Calculations on CH3CH2OH on the (0001) face of ruthenium precovered by 1,3-cyclohexadiene at 1.9 per nm² (1.59 nm² cell, chd: 1,3-cyclohexadiene) with RPBE//rev-vdW-DF2 (remark: the same calculation in rev-vdW-DF2 missed its lab check on clean surfaces) yield an adsorption energy (negative if bound) of 0.24 eV.

With rev-vdW-DF2//r2SCAN+rVV10, we obtain for MoF6 adsorbed on bare bixbyite In2O3(111) (coverage 0.56 per nm², intact) (remark: not checked against measurements; partly dissociated, with a bond stretched by over 18%; at best metastable, as a reacted form is lower in r2SCAN+rVV10; a bond of the surface opens) an adsorption energy (negative if bound) of -1.43 eV.